| Formula | Space group | Functional | Theoretical band gap [eV] |
|---|---|---|---|
| Cu₃K₂CsC₆ | C2/m | GW (G0W0 from r2SCAN) | 3.27 |